DFT results

monolayer of WS2 atop a polar Ga2S3 monolayer isostructural with α-In2Se3, 2×2 on √3×√3 cells, rotated by 30°, the polar layer strained to fit, as the polar layer's dipole switches from away from WS2 to toward it by HSE06-D3(BJ) on r²SCAN+rVV10 geometries (remark: not checked against measurements) -> energy change per unit area 0.75 meV/Å^2, change in the vacuum-to-vacuum electrostatic potential difference, Δ(φ_above − φ_below) 3.147 V
gas-phase fragmentation of the ZrH3Cl⁻ anion to H⁻ and neutral ZrH2Cl by ωB97M-V//ωB97X-D3(BJ) (remark: not checked against measurements; a structure keeps a stray imaginary mode) -> dissociation energy D_0 3.48 eV
Ta4N3 (I4/mmm, #139), V_Ta-mediated Cu_Ta diffusion, an ordered alloy by r2SCAN (remark: not checked against measurements) -> vacancy–solute binding energy, positive for attraction 0.35 eV
the reaction PhEt* → cyclo[C(CH2CH2)CHCHCHCHCH]* + H* on Ru(10-15), PhEt: ethylbenzene by rev-vdW-DF2 -> d_TS(C-H), breaking bond 1.49 Å, ν‡ (magnitude of the imaginary frequency, fixed slab) 916 1/cm, net Bader charge on the adsorbate in the activated complex -0.39 e, ZPE correction to E_a,fwd -0.13 eV
H–Si(110) (every top-layer Si singly H-terminated), reaction aniline → NHPh* + H* (by N-H scission, opening one of the surface's Si-Si bonds), 1.25 nm² cell, gas at 10 Pa by transition-state theory on r²SCAN+rVV10 (remark: this method missed its lab check on sticking probabilities; the product can fall back, so it assumes a further step that takes 1 s) -> log10(r_net / s⁻¹) per site at 150 °C, competing reactions neglected -13.5, log10(r_net / s⁻¹) per site at 250 °C, competing reactions neglected -12.4, log10(r_net / s⁻¹) per site at 350 °C, competing reactions neglected -12.5, log10(r_net / s⁻¹) per site at 450 °C, competing reactions neglected -12.6
the aqueous cleavage of the Ti-O bond of Ti(OH)2F-OTi(OH)3 (a cluster model of TiO2) by H3PO4, 3 further explicit waters, etchant at 1 mol/L, a path on which the metal first binds the new group by ωB97M-V/SMD//B3LYP-D4 (remark: this method missed its lab check; no saddle was found, so a constrained structure stands in for it; includes the metal's uptake of water; the metal may hold too few waters; forms with a further bridge, which can be much lower, were left out) -> electronic energy of TS3 (Ti-O bond cleavage) relative to the separated reactants -53.0 kJ/mol
the reaction SiHF3* → SiHF2* + F* on Si-terminated C54-TiSi2(111) by rev-vdW-DF2 (remark: not checked against measurements; a pose with a barely broken bond is lower) -> energy of reaction with all species adsorbed separately 0.08 eV
amorphous 4:2:3 indium-gallium-zinc oxide, In atom (bonded to 5 O; 3.37 Å from the defect) at an O vacancy (charge +2; the missing O was bonded to 3 In and 1 Ga; nearest metals In at 2.0 Å, In at 2.4 Å, In at 2.7 Å, Ga at 2.9 Å and In at 3.2 Å) by r2SCAN (remark: not checked against measurements; a learned potential made the glass; without the cell's charged background, about 0.2 eV higher per unit of positive charge; with the core hole its sign may differ) -> initial-state contribution to the In 1s binding energy shift from the average over In atoms in the defect-free film 0.21 eV, initial-state chemical shift of the In 1s XPS binding energy from the same atom's defect-free value 0.31 eV